First-principles data

formula, system, method, remark, result
surface decomposition of Al(CH3)F* to Al(CH3)* + F* on the Al termination of Al3Ta(110), -, rev-vdW-DF2, this method puts whole depositions too far uphill, reaction energy (each species adsorbed separately) 0.67 eV
elementary step *Al(CH3CH(CH2)CH3)2I → *Al(CH3CH(CH2)CH3)2 + *I over the Al-terminated Al3Ti (110) facet, -, RPBE//rev-vdW-DF2, "no saddle, as the path falls straight to the products; further bonds break past the saddle", energy of the proposed path's top above the adsorbed reactant 0.00 eV; energy of the proposed path's top relative to the gas-phase reactant -0.03 eV
layered hexagonal (held flat) Al0.75Sc0.25N with La on 8.33% of the cation sites, "clamped to the wurtzite phase's (0001) plane at -2% biaxial strain, one quasi-random Al32Sc12La4N48 cell", r2SCAN meta-GGA, not checked against measurements, lattice constant a 3.230 Å; lattice constant c 5.119 Å
"TiSi2 growth on the Si-terminated (111) surface of C54-phase TiSi2 by thermal ALD (TiF4 first, SiH2I2 second)", "doses: 10 Pa for 2 s then 100 Pa for 10 s, with 5 s purges", a mean-field microkinetic model on r²SCAN+rVV10//rev-vdW-DF2 (worse than guessing on published processes), "this model missed its lab check; some by-products' volatility is assumed; saturation is unsure, as dense layers rebuild the surface; self-limited growth; the amount may depend on the film's assumed reach; the outcome rests on a by-product's vapour pressure, which is very unsure", net Si growth per cycle (400 °C) 3.2 atoms/nm²; net Ti growth per cycle (400 °C) 1.6 atoms/nm²